Crystal & Space group & Functional & Result \\
\hline
Hf4Tl3C2 & #187 & r2SCAN & volumetric mass density 13.18 g/cm³; formation energy ΔE_cp relative to the most competing phases 50 meV per atom; cohesive energy 5.81 eV per atom; DOS at E_F 0.28 per eV per atom \\
Hg4CdTe5 & P21 & PBEsol & volumetric mass density 6.70 g/cm³; formation energy ΔE_cp relative to the most competing phases 37 meV per atom \\
Mg4Cd4Zn7GeSe16 & #82 & r2SCAN & volumetric mass density 4.75 g/cm³; formation energy ΔE_cp relative to the most competing phases 49 meV per atom; cohesive energy 2.95 eV per atom \\
Ag15CuCd8Ge8Se32 & #1 & HSEsol & volumetric mass density 5.79 g/cm³; formation energy ΔE_cp relative to the most competing phases 32 meV per atom \\
CuScS2 & P3m1 & r2SCAN & volumetric mass density 3.96 g/cm³; cohesive energy 4.95 eV per atom \\
SrRuO3(O2) & #2 & r2SCAN+U & volumetric mass density 4.38 g/cm³; formation energy ΔE_cp relative to the most competing phases 54 meV per atom \\
Rb2Bi2Si3O12 & #198 & r2SCAN & volumetric mass density 5.24 g/cm³; cohesive energy 4.93 eV per atom \\
AgMo2(PO4)3 & C2/c & r2SCAN+rVV10 & volumetric mass density 4.03 g/cm³; formation energy ΔE_cp relative to the most competing phases 39 meV per atom; cohesive energy 5.43 eV per atom \\
SrLa2Bi3 & #164 & r2SCAN+rVV10 & volumetric mass density 7.36 g/cm³; formation energy ΔE_cp relative to the most competing phases 77 meV per atom; cohesive energy 4.14 eV per atom; DOS at E_F 0.64 per eV per atom \\
AgBiCu23As7S32 & #8 & r2SCANh & volumetric mass density 4.67 g/cm³; formation energy ΔE_cp relative to the most competing phases 17 meV per atom \\
CaV3O4 & Pmma & r2SCAN+U & volumetric mass density 4.87 g/cm³; formation energy ΔE_cp relative to the most competing phases 88 meV per atom \\
Ca12Ti11H2O33 & #1 & r2SCAN+U & volumetric mass density 3.77 g/cm³; formation energy ΔE_cp relative to the most competing phases 36 meV per atom \\
YI2 & P-3m1 & r2SCAN+rVV10 & volumetric mass density 5.31 g/cm³; formation energy ΔE_cp relative to the most competing phases 70 meV per atom; cohesive energy 3.84 eV per atom; DOS at E_F 0.59 per eV per atom \\
Ca11CdW2O12F12 & #1 & r2SCAN+rVV10 & volumetric mass density 4.36 g/cm³; formation energy ΔE_cp relative to the most competing phases 44 meV per atom; cohesive energy 5.81 eV per atom \\
YNi2P2 & #139 & r2SCAN & volumetric mass density 6.40 g/cm³; formation energy ΔE_cp relative to the most competing phases -9 meV per atom; cohesive energy 5.13 eV per atom; DOS at E_F 0.30 per eV per atom \\
TlBa2F7 & #148 & SCAN & volumetric mass density 6.05 g/cm³ \\